First-principles data

derived from AMSET without the carriers' screening of phonons (r2SCAN's bands fitted to HSE06's, with spin-orbit coupling), and from the phonons' Boltzmann equation (r2SCAN+rVV10) gives ordered Mg0.25Hg0.5Cd0.25Te (space group No. 121) a p-type zT_max at room temperature using the computed κ_lat of 0.24.